formula	space group	case	functional	V/N [Å3/atom]
ordered Ge0.5Si4.5C	Pm, #6	uniaxially strained by +2% along [100]	PET-OMAD-S (machine-learned potential)	16.4